First-principles data

| Compound | Space group | System | Functional | Result |
|---|---|---|---|---|
| Ta2WNb3C3N3 | P31m | neutral N_i, periodic cell with 36 atoms | r2SCAN | density of states within about 0.4 eV of the Fermi level 0.300 states/eV per atom |
| HfZr2CN2 | P3m1 | - | rev-vdW-DF2 | density of states within about 0.4 eV of the Fermi level 0.298 states/eV per atom |
| fcc Ni | - | Cd_Ni, 1/27 substitution | PBE | density of states within about 0.4 eV of the Fermi level 1.473 states/eV per atom; spin polarisation near the Fermi level -65.84 %; net spin moment of the cell 15.6 μB; largest spin moment on one atom 0.658 μB |
| RuPdSi4 | R-3m | neutral Si-on-Pd antisite, 24-atom cell | r2SCAN | density of states within about 0.4 eV of the Fermi level 0.328 states/eV per atom |
| SnSi3Ge2C2 | Cm | - | SCAN | density of states within about 0.4 eV of the Fermi level 0.132 states/eV per atom |
| ZnSiPAs | R3m | neutral As-on-P antisite, 28-atom cell | revPBE+D3(BJ) | density of states within about 0.4 eV of the Fermi level 0.084 states/eV per atom |
| Ge2SiC | P-4m2 | Al_Ge, 1/16 substitution | LDA | density of states within about 0.4 eV of the Fermi level 0.119 states/eV per atom |
| Zr3TiN4 | P4/mmm | C_N (next to 1 Ti and 5 Zr), 1/16 substitution | LDA | density of states within about 0.4 eV of the Fermi level 0.365 states/eV per atom |
| MgCuZn | Imma | - | vdW-DF-cx | density of states within about 0.4 eV of the Fermi level 0.255 states/eV per atom |
| Nb4C3Si | P63/mmc | Sb substituting for Si, 25% Sb | PBE | density of states within about 0.4 eV of the Fermi level 0.434 states/eV per atom |
| AgAlTe2 | R-3m | Bi_Te, 1/14 substitution | r2SCAN | density of states within about 0.4 eV of the Fermi level 0.328 states/eV per atom |
| CsLaSi4 | C2221 | - | r2SCAN | density of states within about 0.4 eV of the Fermi level 0.248 states/eV per atom |
| Hf2SSe2Te | P3m1 | neutral Hf interstitial, 24-atom cell | r2SCAN+rVV10+SOC | density of states within about 0.4 eV of the Fermi level 0.291 states/eV per atom |
| SrPtGe3 | I4mm | - | PBEsol | density of states within about 0.4 eV of the Fermi level 0.321 states/eV per atom |
| ThAl3 | P63/mmc | neutral C_i, periodic cell with 24 atoms | PBEsol | density of states within about 0.4 eV of the Fermi level 0.490 states/eV per atom |
| Ag4Al | R-3m | In substituting for Ag (next to 9 Ag and 3 Al), 6.25% In | LDA | density of states within about 0.4 eV of the Fermi level 0.293 states/eV per atom |
| rock-salt TiN | Fm-3m | S substituting for N, 1 in 16 | PBE | density of states within about 0.4 eV of the Fermi level 0.434 states/eV per atom |
| MoRu7 | Cmm2 | neutral Ru vacancy (site 4 of 4), 32-atom cell | r2SCAN | density of states within about 0.4 eV of the Fermi level 0.907 states/eV per atom |
| Ge3C | P3m1 | neutral H interstitial, 36-atom cell | PBE | density of states within about 0.4 eV of the Fermi level 0.205 states/eV per atom |
| D022 TaAl3 | I4/mmm | Hf_Ta, 1/9 substitution | PBEsol | density of states within about 0.4 eV of the Fermi level 0.210 states/eV per atom |
| Si2CGe | P3m1 | B_C (site 2 of 2), 1/8 substitution | PBEsol | density of states within about 0.4 eV of the Fermi level 0.149 states/eV per atom |
| TaMoN2 | Pmm2 | O_N (next to 2 Mo and 4 Ta), 6.25% O substitution | PBE | density of states within about 0.4 eV of the Fermi level 0.427 states/eV per atom |
| WMoN2 | P3m1 | with +1% equibiaxial strain applied parallel to (0001) | PBE | density of states within about 0.4 eV of the Fermi level 0.580 states/eV per atom |
| Hf4CN2 | I-4m2 | - | r2SCAN+rVV10 | density of states within about 0.4 eV of the Fermi level 0.471 states/eV per atom |